First-principles data

Q: What does r2SCAN + spin-orbit coupling give for Sn2Pd2NbY [#31] (remark: The undoped crystal's own electrons and holes change the coefficient by 10 μV/K or more up to 10¹⁹ per cm³ at 600 K and up to 10²⁰ at 900 K, and the second set's often at heavier doping and lower temperature too. Those values, of which some even have their sign reversed, hang on the gap, and on giving electrons and holes the same relaxation time. HSE06 gives these bands a gap of 0.54 eV)?
A: The undoped conductivity over relaxation time (300 K) is 0.00059 ×10¹⁸ per Ω m s, the undoped conductivity over relaxation time (600 K) is 0.11 ×10¹⁸ per Ω m s and the undoped conductivity over relaxation time (900 K) is 0.85 ×10¹⁸ per Ω m s.

Task: estimate the r²SCAN result for Ag2Mg5La [#71].
Answer: phonon energy below which half of the resistivity at 77 K lies 8.4 meV

Task: estimate the r2SCAN+rVV10 and r2SCAN result for ZnCd4Te5 [#160] (remark: signs depend on the cell's orientation).
Answer: piezoelectric strain coefficient (d15) 2.6 pC/N, piezoelectric strain coefficient (d22) 0.6 pC/N, piezoelectric strain coefficient (d31) 1.0 pC/N and piezoelectric strain coefficient (d33) -1.7 pC/N

Task: estimate the r²SCAN result for GaNiTa [#216].
Answer: volume 15.4 Å³/atom

Task: estimate the r2SCAN+U result for La4FeO8 [Cmmm] (remark: has imaginary modes).
Answer: most imaginary phonon frequency -109 cm-1, highest phonon frequency 746 cm-1 and highest longitudinal phonon frequency at gamma 725 cm-1

Task: estimate the r2SCAN + spin-orbit coupling result for p-type carriers in BiMgCa2N [#123] (remark: The undoped crystal's own electrons and holes change the coefficient by 10 μV/K or more up to 10²⁰ per cm³ at 300 K, up to 10²⁰ at 600 K and up to 10²⁰ at 900 K, and the second set's often at heavier doping and lower temperature too. Those values hang on the overlap, and on giving electrons and holes the same relaxation time. r2SCAN can close a real gap. HSE06 gives these bands no gap).
Answer: Seebeck coefficient at 900 K (doping 1e+18 per cm³) 2 μV/K, Seebeck coefficient at 900 K (doping 1e+19 per cm³) 11 μV/K, Seebeck coefficient at 900 K (doping 1e+20 per cm³) 66 μV/K and Seebeck coefficient at 900 K (doping 1e+21 per cm³) 54 μV/K

Q: What does r2SCAN + spin-orbit coupling give for CaMoN3 [C2/m] (remark: The undoped crystal's own electrons and holes change the coefficient by 10 μV/K or more up to 10¹⁹ per cm³ at 900 K, and the second set's often at heavier doping and lower temperature too. Those values hang on the gap, and on giving electrons and holes the same relaxation time. r2SCAN usually makes a gap too narrow. HSE06 gives these bands a gap of 1.73 eV)?
A: The undoped carriers of each sign (600 K) is 2.2e+16 per cm³ and the undoped carriers of each sign (900 K) is 1.5e+18 per cm³.

Q: What does r²SCAN give for CaSn(BO3)2 [R-3]?
A: The rms displacement at 298 K (O, c) is 0.095 Å and the rms displacement at 298 K (O, perpendicular to c) is 0.075 Å.